InNi2Ti2Sb in No. 115 | HSE06 | calculated E_gap 0.52 eV
LaCsO2 in No. 166 | HSE06 | calculated E_gap 3.98 eV
BeNaSi in No. 129 | r²SCAN | calculated E_gap 0.00 eV
VBaO3F in No. 62 | HSE06 | calculated E_gap 4.43 eV